DFT results

Task: estimate the hybrid DFT (HSE06) result for HfAu₄ (space group I4/mmm, #139).
Answer: energy of formation -0.3 eV/atom

Task: estimate the DFT-PBEsol result for W₆SnPb (space group Pm-3, #200).
Answer: energy of formation 0.5 eV/atom

Q: What does DFT-PBEsol give for V₄C₃O (space group R-3m, #166)?
A: The energy of formation is -0.9 eV/atom.

Task: estimate the OFR2 result for Ta₄Sb₂AsP (space group P-3m1, #164).
Answer: energy of formation -0.2 eV/atom

Task: estimate the PET-OMat-S (machine-learned potential) result for MoCoGe (space group Pnma, #62).
Answer: energy of formation -0.2 eV/atom

Task: estimate the PBEsol+D3(BJ) result for In₅P₃As₂ (space group C2, #5) (remark: doubtful: it includes the strain energy of another functional's geometry).
Answer: energy of formation -0.1 eV/atom

Task: estimate the DFT-PBEsol result for PtNi₂Ga (space group I-4m2, #119).
Answer: energy of formation -0.4 eV/atom

Q: What does DFT (r2SCAN) give for Np₂Pt₂In (space group P4/mbm, #127) (remark: not the ground state; doubtful: it includes the strain energy of another functional's geometry)?
A: The energy of formation is -0.9 eV/atom.

Q: What does DFT (r2SCAN) give for Ca5Au4Cd (space group P4/mmm)?
A: The energy of formation is -0.7 eV/atom.

Q: What does DFT-PBEsol give for Al6MoO12 (space group R-3)?
A: The energy of formation is -2.7 eV/atom.

Task: estimate the DFT (r2SCAN) result for InGaSe₂ (space group Fd-3m, #227).
Answer: energy of formation -0.5 eV/atom

Task: estimate the DFT (r2SCAN) result for In₆AlP₃As₄ (space group R3m, #160).
Answer: energy of formation -0.1 eV/atom